{"formula": "baddeleyite-type hafnium(IV) oxide", "case": "nitrogen-niobium pair (NO–NbHf), charge +1, spin 1/2, on the O site with 3 Hf at a mean 2.08 Å, about C1 symmetry, nucleus: Nb with 6 O at 1.92 to 2.20 Å and 1 N at 2.01 Å, part of the defect, 2.01 Å from the atom with the most spin", "xc": "PBEsol on HSE06 geometries", "remark": "transition-metal guests' couplings missed their lab check; this charge is never the stable one", "isotropic ⁹³Nb hyperfine coupling a [MHz]": -40.3, "axial ⁹³Nb hyperfine coupling b (A∥ = a + 2b) [MHz]": -2.29}